[DFT (LDA)] tetragonal LaFeCN (P4/nmm, #129), point defect Co_Fe, 1/8 substitution: N(E) within ~0.4 eV of E_F = 0.364 states/eV per atom
[rev-vdW-DF2] monoclinic CuSnS₃ (P2₁/m, #11): atomic volume = 22.4 A^3/atom
[r²SCAN+D3(BJ)-ATM] (010)-oriented monoclinic In₂GaP₂As surface (Cm, #8), 8.2 Å thick layer: VBM depth below vacuum = 5.34 eV
[PET-OMAD-S (machine-learned potential)] rhombohedral Sr₃CaIr₂Rh₆ (R3m, #160): atomic volume = 18.1 A^3/atom
[DFT-PBEsol] ZrSn₄S₁₀, point defect P_S (site 2 of 5) in a sheet, 1/20 substitution (remark: doubtful): net spin magnetisation per cell = 0.333 Bohr magnetons, highest spin moment of any atom = 0.131 Bohr magnetons
[rev-vdW-DF2] cubic Ni₃InN (Pm3̄m, #221), point defect Sc_In, 1/8 substitution (remark: doubtful: it includes the strain energy of another functional's geometry): substitution energy = -1.28 eV
[mBEEF] MgNi2Al (P4/mmm): calculated E_gap = 0.00 eV
[DFT-PBEsol] (100)-oriented tetragonal BeZn₃Se₄ surface (I4̄2m, #121), 13.8 Å thick layer: VBM depth below vacuum = 5.98 eV
[DFT-PBEsol] rhombohedral Y₂CSe (R3̄m, #166): incompressibility = 104 GPa
[DFT-r2SCAN] La2AgSi2 (C2/m): mean separation ⟨d⟩ between silver and its 3 closest neighbors = 2.595 angstrom
[HISS] δ-FeAl₃Si₂ (Pbcn, #60), point defect Ga_Si, 1/8 substitution: N(E) within ~0.4 eV of E_F = 0.184 states/eV per atom
[DFT-PBEsol] rhombohedral Sc₄AgGa₂Al (R3̄m, #166), neutral point defect Al_Sc (next to 1 Ag, 3 Al and 4 Ga), supercell size: 32 atoms: N(E) within ~0.4 eV of E_F = 0.703 states/eV per atom